Compound & Space group & Functional & Elastic constant C$_{13}$ [GPa] & Elastic constant C$_{33}$ [GPa] & Elastic constant C$_{44}$ [GPa] & ν$_{H}$ & Longitudinal acoustic velocity (polycrystalline average) [km s⁻¹] & Transverse wave speed c$_{T}$ in a polycrystalline solid [km s⁻¹] \\
\hline
RhPtCu$_{2}$ & No. 160 & DFT (PBEsol) & 137.8 & 354.2 & 57.46 & 0.332 & 5.015 & 2.514 \\